With r2SCAN+rVV10, we obtain for the (201) Zn3La3As3N2 surface [Pmmn, #59] a γ_surf of 0.9 J m⁻².